DFT results

| Compound | System | Theory | Remark | Reverse activation energy relative to the separately adsorbed products [eV] | Change in transition-state energy from the clean surface, with both energies relative to the gas [eV] |
|---|---|---|---|---|---|
| the reaction MoO2* → MoO* + O* on Mo(321) precovered with 16.2 Si per nm² | 1.11 nm² cell | RPBE//rev-vdW-DF2 | the barrier may be far too high, as the path may not begin at the reactant's lowest pose; the saddle has no imaginary mode on a rigid slab | 1.61 | 1.92 |